{"compound": "SrMg2I6", "system": "Cl_{I} defect (next to 2 Mg and 1 Sr) in a sheet, substituted fraction x = 1/18", "method": "r²SCAN", "ionization energy [eV]": 6.8}
{"compound": "monoclinic V3MoB4", "space_group": "Pm", "method": "GGA-PBEsol", "compression modulus [GPa]": 300}